Calculated properties

r2SCAN meta-GGA predicts that MgHgS2 [Pmc21] has an average volume per atom of 24.3 Å³ per atom.

SevenNet-l3i5 (machine-learned potential) predicts that Zr4ZnInC2 [Amm2] has an average volume per atom of 17.9 Å³ per atom.

DFT (PBEsol) predicts that InAlGa2SbAs3 [Pmm2] has an average volume per atom of 25.6 Å³ per atom.

r2SCAN meta-GGA predicts that LaNiRuGe2 [F222] has an average volume per atom of 18.1 Å³ per atom.

DFT (PBEsol) predicts that MgAg8Sn2 [C2/m] has an average volume per atom of 18.0 Å³ per atom.

DFT (PBEsol) gives RuFeIrSi [F-43m] an average volume per atom of 12.7 Å³ per atom.

PET-OMat-S (machine-learned potential) gives AgLi2AsTe4 [I-42m] an average volume per atom of 31.0 Å³ per atom.

vdW-DF3-opt2 gives Ti2CrRh [P4/mmm] an average volume per atom of 14.0 Å³ per atom.